DFT results

Ba3Ti3O8 [C2/m], (001) slab | DFT-r2SCAN | E_vac − EF 2.27 eV
PrFe4B4 [P42/n], (110) slab | DFT-r2SCAN | E_vac − EF 2.47 eV
ZrWMo [Imma], (011) surface | DFT-r2SCAN | E_vac − EF 3.06 eV
DyZn5 [P6/mmm], (11-20) slab | DFT-r2SCAN | E_vac − EF 4.26 eV
(NO2)PtF6 [Cmmm], (011) surface | r2SCAN+rVV10 | E_vac − EF 8.09 eV
Hf3InN [Pm-3m], (111) slab | DFT-r2SCAN | E_vac − EF 4.47 eV
Sr3Ga4 [Immm], (001) slab | DFT-r2SCAN | E_vac − EF 2.54 eV
SrZnIn2Sn [I4mm], (100) slab | DFT-r2SCAN | E_vac − EF 3.81 eV
Mo3Ir [Pm-3n], (211) slab | DFT-r2SCAN | E_vac − EF 4.53 eV
HfBi [Cmcm], (010) surface | DFT-r2SCAN | E_vac − EF 4.28 eV
Ti3PbN [Cmcm], (010) surface | DFT-r2SCAN | E_vac − EF 4.44 eV
ErNi2Ge2 [I4/mmm], (105) slab, no spin | DFT-r2SCAN | E_vac − EF 4.11 eV
TiIrBe2 [Fm-3m], (211) slab | DFT-r2SCAN | E_vac − EF 4.34 eV
YRhGe2 [Immm], (001) slab | DFT-r2SCAN | E_vac − EF 2.79 eV
Cu2HfGa [P63/mmc], (11-23) slab | DFT-PBEsol | E_vac − EF 4.24 eV
BaHg2Sn2 [C2/m], (40-1) surface | DFT-r2SCAN | E_vac − EF 3.49 eV
Pd5Ge [C2/m], (023) slab | DFT-r2SCAN | E_vac − EF 4.99 eV
BaRu2Ge2 [Fddd], (111) slab | DFT-r2SCAN | E_vac − EF 2.93 eV
Hf2CuGe4 [Cmcm], (171) surface | DFT (LDA) | E_vac − EF 4.67 eV
In3S [R-3m], (10-14) surface | r2SCAN+rVV10 | E_vac − EF 3.89 eV
Ge2Te3 [R-3m], (11-26) slab | r2SCAN+rVV10 | E_vac − EF 4.92 eV
Hf2Sn [Pnma], (010) surface | r2SCAN+rVV10 | E_vac − EF 4.25 eV
ordered Ag2Te0.5Se2.5 [I4/m], (231) slab | r2SCAN+rVV10 | E_vac − EF 5.19 eV
TbDy2Pd [Pnma], (110) slab | DFT-r2SCAN | E_vac − EF 3.38 eV